[SCAN] CsNaCdSnS4 (space group I-4): mean electron effective mass = 0.32 m_e
[LDA] Ca2LaNbO6 (space group R3, rhombohedral) (remark: doubtful): mean electron effective mass = 2.75 m_e
[LDA] CCuNSe (space group P63mc, hexagonal): mean electron effective mass = 0.45 m_e
[LDA] AgCu2Te4V (space group P-42m, tetragonal): mean electron effective mass = 1.71 m_e
[r2SCAN] Ca2Y4SO7 (space group R3m): mean electron effective mass = 0.74 m_e
[r2SCAN] Al3AsGaSb3 (space group R3m, rhombohedral): mean electron effective mass = 0.10 m_e
[r2SCAN] AgGaO8Se2 (space group C2/m, monoclinic): mean electron effective mass = 0.42 m_e
[r2SCAN] AlGaN3Sc (space group Imm2, orthorhombic): mean electron effective mass = 0.52 m_e
[r2SCAN] H6In2Ra (space group R3m, rhombohedral): mean electron effective mass = 0.55 m_e
[SCAN+rVV10] BeMgN2Sr (space group I4mm, tetragonal): mean electron effective mass = 0.21 m_e
[r2SCAN] SSc2Se2 (space group C2/m, monoclinic) (remark: doubtful): mean electron effective mass = 0.44 m_e
[r2SCAN] AsBe2Bi2Ge2P (space group P1, triclinic) (remark: doubtful: the gap is so narrow that the bands may be inverted): mean electron effective mass = 0.28 m_e
[OFR2] AlBaNbO6Sr (space group F-43m, cubic) (remark: doubtful): mean electron effective mass = 0.96 m_e
[r2SCAN] ordered In0.5Ga0.5Se (space group Pmn21, orthorhombic) (remark: doubtful: it relaxed to a cell whose proportions differ from the given one's by over 8%): mean electron effective mass = 0.34 m_e
[r2SCAN] AgI5Na4 (space group Immm, orthorhombic): mean electron effective mass = 0.35 m_e
[LDA] SSb4Se3Te2 (space group R3m, rhombohedral): mean electron effective mass = 0.20 m_e
[r2SCAN+D3(BJ)] HfPt2S6Se2Zr (space group Cm, monoclinic) (remark: doubtful): mean electron effective mass = 0.61 m_e
[GLLB-SC] calcite-type CMgO3, biaxially strained by -0.75% in the (0001) plane: mean electron effective mass = 1.90 m_e
[LAK] Br4Li2Pb (space group C2/m, monoclinic): mean electron effective mass = 0.51 m_e
[PBEsol] Na2O4PTl (space group Imm2, orthorhombic): mean electron effective mass = 0.70 m_e
[N12] VSn2I6 (space group C2/m): mean electron effective mass = 1.61 m_e
[r2SCAN] Li2InO2F (space group P-3m1): mean electron effective mass = 0.50 m_e
[GLLB-SC] Cl6GeScTl (space group P312, trigonal) (remark: doubtful): mean electron effective mass = 4.16 m_e
[r2SCAN] Be2Cd2MgTe5 (space group I-4m2, tetragonal): mean electron effective mass = 0.18 m_e